First-principles data

YTaW4 [F-43m], Mo substituting for Ta, 1 in 4 by DFT-PBE (remark: doubtful: it includes the strain energy of another functional's geometry) -> substitution energy E_sub 0.87 eV
ordered Cd0.8Hg0.2Te(100) slab [Imm2], thickness t = 9.2 Å by DFT-PBEsol -> E_surf 0.25 J/m²
zinc-blende GaSb [F-43m] by DFT-PBEsol -> a-axis length 6.113 Å; vs observed: a = 6.1 Å (300 K)
TlI (thallium iodide) [Cmcm], nanosheet, layer count 2 by DFT (LDA) -> ionization energy 5.37 eV; vs observed: TlI (Cmcm): ionisation energy = 5.6 eV (p-type)
rock-salt HfN [Fm-3m] by DFT-PBEsol -> a-axis length 4.502 Å; vs observed: a = 4.525 Å (rock-salt)
chalcopyrite AgGaS2, neutral silver vacancy (VAg), supercell size: 32 atoms, reference: pure elements by DFT-PBEsol -> formation enthalpy 1.00 eV
intermetallic BaIn4(100) slab [I4/mmm], thickness t = 4.9 Å by DFT-PBEsol -> mean nearest-neighbour distance 3.108 Å, film thickness (nucleus to nucleus) 2.836 Å, smallest interatomic separation 2.965 Å
intermetallic ZnPt [P2_13] by DFT-r2SCAN -> electronic DOS in a window of about ±0.2 eV centered on the Fermi energy 0.380 states/eV per atom
ordered Mg0.25Cd0.75(111) slab [Pm-3m], thickness t = 7.7 Å by PBE+D3(BJ) -> electronic DOS in a window of about ±0.2 eV centered on the Fermi energy 0.503 states/eV per atom
Ta2O5 [Cmmm], neutral Ta interstitial, 28-atom cell, Ta-rich by DFT-PBEsol -> formation enthalpy 2.75 eV
B2 MgPd by DFT-PBE -> electronic DOS in a window of about ±0.2 eV centered on the Fermi energy 0.458 states/eV per atom
Fe2AsI, tellurium on the arsenic site (TeAs) in a sheet, 11.1% Te doping by DFT-PBE -> thickness t measured between outermost atomic centres 3.856 Å, avg. dopant–NN distance (4 neighbors) 2.607 Å, per-atom area change ΔA/A_0 0.427 %
SnOS(001) slab [P2_13], thickness t = 8.6 Å by DFT-PBE -> ionization energy 6.00 eV
delafossite LaCuO2, neutral antisite lanthanum on the copper sublattice (LaCu), calculated in a cell of 32 atoms by DFT-HSE06 -> calculated largest energy gap near the Fermi level 2.482 eV, calculated energy of the lowest unoccupied state relative to the highest occupied state 0.000 eV
intermetallic Ni2MnGa(100) slab [I4/mmm], thickness t = 7.5 Å by DFT-PBEsol -> electronic DOS in a window of about ±0.2 eV centered on the Fermi energy 0.742 states/eV per atom, spin polarisation of the electronic states near the Fermi level -8.32 %, maximum atom-resolved spin moment 3.649 μB
half-Heusler LiZnP by DFT-PBE -> direction-averaged optical dielectric constant 9.985, directionally averaged long-wavelength refractive index 3.160, optical birefringence (extraordinary minus ordinary) 0.000
dhcp Ag by MS2 -> electronic DOS in a window of about ±0.2 eV centered on the Fermi energy 0.273 states/eV per atom, ⟨v_F⟩ 13.52 10⁵ m/s
TaS2 (tantalum sulfide), nanosheet by DFT-PBE -> work function 5.03 eV
Bi2Sb2SeTe5 [P1] by r2SCAN+D3(BJ) -> a-axis length 4.304 Å, b-axis length 7.459 Å, unit-cell parameter c 10.56 Å
Cd4SSe3 [P3m1], neutral S interstitial, 32-atom cell, from the pure elements by r2SCAN+rVV10 (remark: doubtful: it includes the strain energy of another functional's geometry) -> formation enthalpy 1.06 eV
Li2NbOsO6 (lithium niobium osmium oxide) [R3], palladium on the lithium site (PdLi) (site 1 of 2), sublattice concentration 1/8 by PET-OMAD-S (machine-learned potential) -> substitution energy E_sub 4.60 eV
Sn2GeSiO8 [C2], neutral Ge-on-Sn antisite, 24-atom cell, from the pure elements by PET-MAD-S 1.6 (machine-learned potential) -> formation enthalpy -0.85 eV
ordered Sn0.25Si0.25Ge0.5(100) slab [Pmn2_1], d_slab = 10.3 Å, hydrogen termination by DFT-PBEsol -> distance between the slab's top and bottom atomic planes, not counting H 8.372 Å, shortest distance between non-H atoms 2.385 Å
4H-SnS2 [P63mc], sheet, 3 layers by PBE+D3 -> calculated E_g (direct) 1.553 eV; vs observed: bulk SnS2 (CdI2 type (C6), P-3m1): smallest direct gap = 2.88 eV (direct transition, optical absorption)
intermetallic AgCuIn4(100) slab [I422], thickness t = 6.8 Å by DFT-r2SCAN -> electronic DOS in a window of about ±0.2 eV centered on the Fermi energy 0.423 states/eV per atom
AlGaCl6 [C2] by PBE+D3(BJ) -> mean layer spacing 5.870 Å
Cd4Te3Se [P-43m], I substituting for Se, 1 in 4 by DFT-PBEsol -> a-axis length 6.450 Å, avg. dopant–NN distance (4 neighbors) 3.062 Å, relative variation of the volume per atom 2.731 %
ordered Cs0.25K0.75 [Fm-3m] by PET-OMAD-S (machine-learned potential) -> mixing enthalpy (reference states: Cs and K, both in space group Im-3m) 4.154 meV atom⁻¹
SrZn2Sb2 (strontium zinc antimonide) [P-3m1] by DFT-r2SCAN (remark: doubtful) -> electronic DOS in a window of about ±0.2 eV centered on the Fermi energy 0.018 states/eV per atom
Ga2AlPAs2 [P3m1] by DFT-PBE -> bulk elastic modulus 68 GPa
Cr2NCl [P3m1] by PET-OMat-S (machine-learned potential) -> enthalpy of formation -0.40 eV per atom
RhSi (rhodium silicide) [P2_1/c], (010) surface plane, thickness t = 9.2 Å by DFT-PBE -> work function 4.55 eV